Calculations on Ta on Si's site at the C core of the basal 90° Shockley partial in SiC [P63mc] (4H polytype, Burgers vector 1/3⟨1-100⟩, line along ⟨11-20⟩, glide plane (0001), core structure: glide set, with the double-period reconstruction, one defect per 12.3 Å of line) with r²SCAN (remark: an electronic state is unsure) yield a Ta nearest-neighbour distance at the dislocation core (q = -1) of 1.88 Å, a Loewdin partial charge of the tantalum atom at the dislocation core, for overall defect charge -1 of 1.14 e, a distance from the dislocation core center to the most stable site, q = -1 of 0.6 Å and an excess Voronoi volume, in the undecorated dislocation core, of the lowest-energy site for defect charge -1 of 5.9 %.